First-principles data

crystal; symmetry; theory; result
BaScHO2; P3221; DFT (r2SCAN); "field gradient Vzz (Ba) -5.22 ×10²¹ V/m²; field gradient's asymmetry (Ba) 0.48; quadrupole coupling size (Ba) 29.8 MHz; highest NQR line (Ba) 15.5 MHz; field gradient Vzz (Sc) -4.27 ×10²¹ V/m²; field gradient's asymmetry (Sc) 0.42"
La3In; P63/mmc; DFT (r2SCAN); "colour CIELAB (L*) 83; colour CIELAB (a*) 0.00; colour CIELAB (b*) 3; colour CIELAB (C*) 3"
MgCu8Ga3; P3m1; DFT (r2SCAN); formation energy -0.02 eV per atom
Mg2Ag2Al; C2/c; DFT (r2SCAN); "states at the Fermi level per eV per atom of its element (Ag 4d) 0.036; states at the Fermi level per eV per atom of its element (Al 3p) 0.54"